First-principles data

formula  case  method  remark  result
amorphous In-Ga-Zn oxide (In:Ga:Zn = 1:3:6)  Zn atom (bonded to 4 O at 1.88 to 2.10 Å), defect-free, quenched sample 6  r²SCAN  such values missed their lab check; a learned potential made the glass  electric quadrupole interaction constant C_Q(⁶⁷Zn) -25.2 MHz; EFG asymmetry parameter η 0.85
amorphous In-Ga-Zn-O (In:Ga:Zn = 2:3:1)  Zn atom (bonded to 4 O; 3.38 Å from the defect) at an O vacancy holding two H (charge +2; as one H on metal and a hydroxyl; the missing O was bonded to 2 In and 1 Ga; nearest metals Ga at 1.8 Å, In at 2.1 Å, In at 2.5 Å, Ga at 2.9 Å and Zn at 3.1 Å)  r²SCAN  such values missed their lab check; a learned potential made the glass  electric quadrupole interaction constant C_Q(⁶⁷Zn) 9.7 MHz; EFG asymmetry parameter η 0.72
amorphous In-Ga-Zn-O (In:Ga:Zn = 4:2:3)  Zn atom (bonded to 4 O; 2.33 Å from the defect) at an O vacancy with one H 3.4 Å away (charge -1; as H on metal; the missing O was bonded to 1 In, 1 Ga and 2 Zn; the metals nearest to the vacant site are In at 1.4 Å, In at 2.1 Å, In at 2.1 Å, Zn at 3.0 Å and Ga at 3.4 Å)  HSE06 on r2SCAN geometries  such values missed their lab check; a learned potential made the glass; metals trap two of the electrons, and in HSE06 such forms are almost never as stable as charge +1  electric quadrupole interaction constant C_Q(⁶⁷Zn) 32.1 MHz
amorphous In-Ga-Zn-O (In:Ga:Zn = 5:1:3)  Zn atom (bonded to 4 O; 3.43 Å from the defect) at an O vacancy holding two H (charge 0; as two H on metals; the missing O was bonded to 2 In, 1 Ga and 1 Zn; nearest metals Zn at 2.1 Å, Ga at 2.1 Å, In at 2.2 Å, In at 2.3 Å and In at 3.4 Å)  r²SCAN  such values missed their lab check; a learned potential made the glass  electric quadrupole interaction constant C_Q(⁶⁷Zn) -27.8 MHz; EFG asymmetry parameter η 0.48
amorphous In-Ga-Zn-O (In:Ga:Zn = 2:1:2)  Zn atom (bonded to 3 O and 2 H; to 4 O without the defect; 1.66 Å from the defect) at an O vacancy holding two H (charge 0; as two H on metals; the missing O was bonded to 2 In and 1 Zn; nearest metals Zn at 2.0 Å, In at 2.1 Å, Zn at 2.9 Å, In at 3.1 Å and Zn at 3.4 Å)  r²SCAN  such values missed their lab check; a learned potential made the glass; includes a lasting rearrangement of the glass  electric quadrupole interaction constant C_Q(⁶⁷Zn) 15.1 MHz; EFG asymmetry parameter η 0.56
amorphous In-Ga-Zn-O (In:Ga:Zn = 4:1:1)  Zn atom (bonded to 4 O at 1.97 to 2.06 Å), defect-free, quenched sample 6  HSE06 on r2SCAN geometries  such values missed their lab check; a learned potential made the glass  electric quadrupole interaction constant C_Q(⁶⁷Zn) 16.8 MHz
amorphous In-Ga-Zn oxide (In:Ga:Zn = 3:1:1)  Zn atom (bonded to 4 O at 1.96 to 2.16 Å), defect-free, quenched sample 7  HSE06 on r2SCAN geometries  such values missed their lab check; a learned potential made the glass  electric quadrupole interaction constant C_Q(⁶⁷Zn) 14.8 MHz
amorphous In-Ga-Zn-O (In:Ga:Zn = 1:4:1)  Zn atom (bonded to 5 O; 2.91 Å from the defect) at an O vacancy holding one H (charge -1; as H on metal; the missing O was bonded to 2 Ga; nearest metals Ga at 1.9 Å, Ga at 2.3 Å, Zn at 2.6 Å, Ga at 2.9 Å and Zn at 3.0 Å)  r²SCAN  such values missed their lab check; a learned potential made the glass; metals trap two of the electrons, and in HSE06 such forms are almost never as stable as charge +1  electric quadrupole interaction constant C_Q(⁶⁷Zn) -12.8 MHz; EFG asymmetry parameter η 0.67
amorphous In-Zn oxide (In:Zn = 1:3)  Zn atom (bonded to 4 O; 3.12 Å from the defect) at two interstitial H from a split H2 (charge 0; as one H on metal and a hydroxyl; the metals nearest to either H are Zn at 1.6 Å, Zn at 2.3 Å, Zn at 2.4 Å, Zn at 2.4 Å and Zn at 2.6 Å)  HSE06 on r2SCAN geometries  such values missed their lab check; a learned potential made the glass  electric quadrupole interaction constant C_Q(⁶⁷Zn) -15.8 MHz
amorphous In-Zn oxide (In:Zn = 1:1)  Zn atom (bonded to 4 O; 3.18 Å from the defect) at an O vacancy (charge +2; the missing O was bonded to 4 In; nearest metals In at 2.2 Å, In at 2.3 Å, In at 2.4 Å, In at 2.8 Å and Zn at 3.2 Å)  r²SCAN  such values missed their lab check; a learned potential made the glass  electric quadrupole interaction constant C_Q(⁶⁷Zn) 33.7 MHz; EFG asymmetry parameter η 0.29
amorphous Ga-Zn mixed oxide with a molar Ga-to-Zn ratio of 1:1  Zn atom (bonded to 4 O; 3.55 Å from the defect) at an O vacancy (charge +2; the missing O was bonded to 3 Ga; nearest metals Ga at 1.8 Å, Ga at 1.8 Å, Ga at 2.3 Å, Zn at 3.3 Å and Zn at 3.4 Å)  LAK on r2SCAN geometries  such values missed their lab check; a learned potential made the glass; includes a lasting rearrangement of the glass  electric quadrupole interaction constant C_Q(⁶⁷Zn) 21.7 MHz
amorphous Ga-Zn mixed oxide with a molar Ga-to-Zn ratio of 2:1  Zn atom (bonded to 4 O; 3.43 Å from the defect) at an O vacancy (charge 0; the missing O was bonded to 3 Ga; nearest metals Ga at 1.3 Å, Ga at 1.8 Å, Ga at 2.9 Å, Zn at 3.4 Å and Ga at 3.5 Å)  HSE06 on r2SCAN geometries  such values missed their lab check; a learned potential made the glass; includes a lasting rearrangement of the glass  electric quadrupole interaction constant C_Q(⁶⁷Zn) 28.3 MHz
amorphous In-Zn mixed oxide with a molar In-to-Zn ratio of 1:2  Zn atom (bonded to 4 O; 3.22 Å from the defect) at an O vacancy with two H 4.1 and 4.2 Å away (charge 0; as two H on metals; the missing O was bonded to 4 In; the metals nearest to the vacant site are In at 2.3 Å, In at 2.6 Å, In at 2.6 Å, In at 2.8 Å and Zn at 3.0 Å)  LAK on r2SCAN geometries  such values missed their lab check; a learned potential made the glass  electric quadrupole interaction constant C_Q(⁶⁷Zn) 43.2 MHz
amorphous Ga-Zn mixed oxide with a molar Ga-to-Zn ratio of 1:5  Zn atom (bonded to 4 O at 1.90 to 1.98 Å), defect-free, quenched sample 6  r²SCAN  such values missed their lab check; a learned potential made the glass  electric quadrupole interaction constant C_Q(⁶⁷Zn) -17.4 MHz; EFG asymmetry parameter η 0.71
amorphous In-Ga-Zn oxide (In:Ga:Zn = 1:2:1)  Zn atom (bonded to 4 O; to 5 O without the defect; 2.64 Å from the defect) at an O vacancy (charge +2; the missing O was bonded to 2 In, 1 Ga and 1 Zn; nearest metals Ga at 2.1 Å, In at 2.3 Å, Zn at 2.6 Å, In at 3.1 Å and Zn at 3.3 Å)  LAK on r2SCAN geometries  such values missed their lab check; a learned potential made the glass; the sign means little, as η is near 1  electric quadrupole interaction constant C_Q(⁶⁷Zn) 26.4 MHz
amorphous In-Ga-Zn-O (In:Ga:Zn = 5:1:6)  Zn atom (bonded to 5 O; 3.98 Å from the defect) at an O vacancy holding two H (charge 0; as one H on metal and a hydroxyl; the missing O was bonded to 2 In and 1 Ga; nearest metals Ga at 1.9 Å, In at 2.3 Å, In at 2.5 Å, Zn at 3.2 Å and Zn at 3.8 Å)  LAK on r2SCAN geometries  such values missed their lab check; a learned potential made the glass; it may ionize in a larger cell  electric quadrupole interaction constant C_Q(⁶⁷Zn) -28.6 MHz
amorphous In-Ga-Zn oxide (In:Ga:Zn = 1:1:4)  Zn atom (bonded to 3 O; to 4 O without the defect; 1.90 Å from the defect) at an O vacancy (charge 0; the missing O was bonded to 4 Zn; nearest metals Zn at 1.6 Å, Zn at 1.9 Å, Zn at 1.9 Å, Zn at 3.0 Å and In at 3.6 Å)  HSE06 on r2SCAN geometries  such values missed their lab check; a learned potential made the glass  electric quadrupole interaction constant C_Q(⁶⁷Zn) -8.0 MHz
amorphous In-Zn mixed oxide with a molar In-to-Zn ratio of 1:5  Zn atom (bonded to 4 O; 3.87 Å from the defect) at interstitial H (charge -1; as a hydroxyl; nearest metals Zn at 2.5 Å, Zn at 2.5 Å, Zn at 2.6 Å, Zn at 2.7 Å and In at 2.9 Å)  LAK on r2SCAN geometries  such values missed their lab check; a learned potential made the glass; it may ionize in a larger cell; metals trap two of the electrons, and in HSE06 such forms are almost never as stable as charge +1; includes a lasting rearrangement of the glass  electric quadrupole interaction constant C_Q(⁶⁷Zn) -19.9 MHz
amorphous Ga-Zn mixed oxide with a molar Ga-to-Zn ratio of 5:1  Zn atom (bonded to 5 O; 3.88 Å from the defect) at an O vacancy holding one H (charge -1; as H on metal; the missing O was bonded to 3 Ga; nearest metals Ga at 1.6 Å, Ga at 2.1 Å, Ga at 2.2 Å, Zn at 3.2 Å and Ga at 3.6 Å)  LAK on r2SCAN geometries  such values missed their lab check; a learned potential made the glass; metals trap two of the electrons  electric quadrupole interaction constant C_Q(⁶⁷Zn) -18.4 MHz
amorphous In-Zn mixed oxide with a molar In-to-Zn ratio of 2:1  Zn atom (bonded to 4 O; 3.17 Å from the defect) at an O vacancy holding two H (charge +2; as one H on metal and a hydroxyl; the missing O was bonded to 4 In; nearest metals In at 2.1 Å, In at 2.3 Å, In at 2.3 Å, In at 2.7 Å and Zn at 3.7 Å)  HSE06 on r2SCAN geometries  such values missed their lab check; a learned potential made the glass  electric quadrupole interaction constant C_Q(⁶⁷Zn) 28.2 MHz
amorphous In-Ga-Zn-O (In:Ga:Zn = 1:1:2)  Zn atom (bonded to 4 O; 3.24 Å from the defect) at an O vacancy holding two H (charge 0; as two H on metals; the missing O was bonded to 2 In and 2 Zn; nearest metals Zn at 1.8 Å, In at 2.2 Å, In at 2.4 Å, Zn at 2.6 Å and Ga at 3.3 Å)  LAK on r2SCAN geometries  such values missed their lab check; a learned potential made the glass  electric quadrupole interaction constant C_Q(⁶⁷Zn) -20.4 MHz
amorphous In-Ga-Zn-O (In:Ga:Zn = 10:1:1)  Zn atom (bonded to 3 O; to 4 O without the defect; 2.74 Å from the defect) at an O vacancy holding one H (charge +1; as H on metal; the missing O was bonded to 3 In and 1 Zn; nearest metals In at 2.2 Å, In at 2.3 Å, Zn at 2.7 Å, In at 2.7 Å and Zn at 3.6 Å)  HSE06 on r2SCAN geometries  such values missed their lab check; a learned potential made the glass  electric quadrupole interaction constant C_Q(⁶⁷Zn) 48.7 MHz
amorphous In-Ga-Zn oxide (In:Ga:Zn = 3:2:1)  Zn atom (bonded to 4 O; 2.91 Å from the defect) at interstitial H (charge +1; as a hydroxyl; nearest metals Ga at 2.4 Å, Zn at 2.5 Å, Ga at 2.8 Å, Zn at 2.9 Å and Ga at 3.1 Å)  r²SCAN  such values missed their lab check; a learned potential made the glass  electric quadrupole interaction constant C_Q(⁶⁷Zn) -21.9 MHz; EFG asymmetry parameter η 0.38
amorphous In-Ga-Zn-O (In:Ga:Zn = 2:1:3)  Zn atom (bonded to 4 O at 1.95 to 2.05 Å), defect-free, quenched sample 5  r²SCAN  such values missed their lab check; a learned potential made the glass  electric quadrupole interaction constant C_Q(⁶⁷Zn) 21.7 MHz; EFG asymmetry parameter η 0.73